DFT results

With DFT-r2SCAN, we obtain for Br1 Cs1 F2 (R3̄m) (+0.75% biaxial strain in the (0001) plane) an energy relative to the unstrained cell of 0.240 meV/atom and a mean in-plane stress, positive in tension of 0.214 GPa.

With DFT-r2SCAN, we obtain for Ag1 Cs1 Te2 Zn1 (I4̄m2) (remark: without LO-TO splitting) a highest zone-center phonon frequency of 154 cm⁻¹.

Calculations on ditin trisulfide (C2/m) with rVV10 (remark: doubtful: it relaxed to a cell whose proportions differ from the given one's by over 8%; without LO-TO splitting) yield a highest zone-center phonon frequency of 270 cm⁻¹.

With DFT-r2SCAN, we obtain for Al3 Pt1 Zr2 (P3m1) (remark: without LO-TO splitting) a highest zone-center phonon frequency of 353 cm⁻¹.

Calculations on 2H-gallium monoarsenide (+2.25% shear strain between [0001] and [11-20]) with DFT-HSE06 yield a mean distance to the nearest neighbour of 2.452 Å, a shortest distance from Ga to its first shell of neighbours of 2.452 Å and a longest distance from Ga to its first shell of neighbours of 2.469 Å.

With PET-OMat-S (machine-learned potential), we obtain for PtPbF6 (R-3) (on the lattice of NiPbF6) a lowest optical phonon at the zone centre (negative if imaginary) of 83.45 cm⁻¹.

Calculations on O6 Si1 Sn1 Zn2 (R3) (+2.4% biaxial strain in the (11-20) plane) with DFT-HSE06 yield a calculated band gap of 3.64 eV.

With DFT (LDA), we obtain for rubidium hexafluoroiridate(V) (R3̄m) a net magnetic moment of 0.25 μB per atom.

Calculations on rock-salt zirconium(III) nitride (+6.75% shear strain between [001] and [110]) with AM05 yield a calculated band gap of 0.00 eV. Experimentally, unstrained ZrN (NaCl type, Fm-3m) has a band gap of 0 eV (a metal, no gap).

With optB88-vdW, we obtain for Ti2Pt2S3Se5 (Pm) (+2.25% uniaxial strain along [001], other dimensions held) a density of states within about 0.4 eV of the Fermi level of 0.254 states/eV per atom, an energy relative to the unstrained cell of 0.681 meV/atom and a uniaxial stress, positive in tension of 0.609 GPa.

With DFT (LDA), we obtain for Cd2 Hg1 Te4 Zn1 (I4̄) a volume of 31.6 Å³ per atom.

Calculations on TiV2SiC4 (P3m1) with DFT-r2SCAN (remark: doubtful; without LO-TO splitting) yield a highest zone-center phonon frequency of 719 cm⁻¹.

Calculations on La1 Ni2 Sc1 Sn2 (P3̄m1) (+2.25% shear strain between [11-20] and [0001]) with DFT-HSE06 (remark: without LO-TO splitting) yield a highest zone-center phonon frequency of 237 cm⁻¹.

Calculations on TiRh (Cmmm) with PBEsol+SOC yield a density of states within about 0.4 eV of the Fermi level of 0.990 states/eV per atom.

With r2SCAN+rVV10, we obtain for ZnCd3Hg2Se4Te2 (Cm) an energy of mixing from Cd2HgSe2Te and Zn2HgSe2Te in the P3m1 structure of 7.193 meV/atom.

With rMS-RPBEl, we obtain for Cd1 Hg1 Ni1 Rh1 (F4̄3m) a volume of 15.9 Å³ per atom.

With DFT-r2SCAN, we obtain for In2 Rh2 Sn1 (P3̄m1) (-1.5% biaxial strain in the (0001) plane) a lowest optical phonon at the zone centre (negative if imaginary) of 118.4 cm⁻¹.

Calculations on Au1 Cd2 Ni1 (R3m) with DFT-r2SCAN yield a calculated band gap of 0.00 eV.

With DFT-PBEsol, we obtain for Ga5 Lu1 Zn1 (P4/mmm) a calculated band gap of 0.00 eV.

With DFT-r2SCAN, we obtain for B1 In4 Sb5 (Imm2) (+1% biaxial strain in the (001) plane) (remark: without LO-TO splitting) a highest zone-center phonon frequency of 522 cm⁻¹.

With DFT-r2SCAN, we obtain for HfZrTi2N4 (Pmm2) an electron-phonon coupling constant λ of 0.401 and an electrons' mean free path at 300 K of 7.545 nm.

Calculations on Cu2 Ga1 Sr2 (Immm) with DFT-PBEsol yield a volume of 23.0 Å³ per atom.

Calculations on H1 Mg1 Na2 Sb1 (P4/mmm) with SCAN yield a volume of 19.0 Å³ per atom.

With vdW-DF-C09, we obtain for pyrophyllite dehydroxylate (Al₂Si₄O₁₁) (-0.75% uniaxial strain along [010]) a calculated band gap of 4.43 eV.